Computed values

Cu grain-boundary diffusion in the (11-23)[1-100] symmetric tilt GB of HCP Ru by DFT (r2SCAN) (remark: this method missed its lab check) => relative energy of substitutional Cu, referenced to the most stable Cu state there 0.00 eV, energy difference between the substitutional Cu–vacancy pair on Ru sites and the most stable state of Cu there 1.57 eV, energy of the Cu interstitial/interstitialcy relative to the lowest-energy Cu configuration there 1.36 eV
Cu diffusion in fcc Au (bulk) by RPBE (remark: the same calculation in r2SCAN missed its lab check) => relative energy of substitutional Cu, referenced to the most stable Cu state there 0.00 eV, energy difference between the substitutional Cu–vacancy pair on Au sites and the most stable state of Cu there 0.30 eV
Cu diffusion along the Σ7(321)[-111] STGB in fcc Al by DFT (r2SCAN) (remark: this method missed its lab check) => relative energy of substitutional Cu, referenced to the most stable Cu state there 0.00 eV, energy difference between the substitutional Cu–vacancy pair on Al sites and the most stable state of Cu there 0.31 eV, energy of the Cu interstitial/interstitialcy relative to the lowest-energy Cu configuration there 0.12 eV